DFT results

clean Si(001)-(2×1) apart from the reaction site, reaction Cl* + H* → HCl(g) (recombinative desorption) at neighbouring atoms of two dimers in one row (Ge-Cl and Ge-H), 2.36 nm² cell | r²SCAN+rVV10 | ZPE correction to the barrier -0.07 eV
initially bare GaAs(110), after adsorbing 3.0 Cl per nm², reaction Cl(g) → Cl(surface), 1.35 nm² cell | r²SCAN+rVV10 (remark: this method missed its lab check on metals; a rebuilt layer, which a real surface needn't reach) | average reaction energy from zero to this coverage -3.14 eV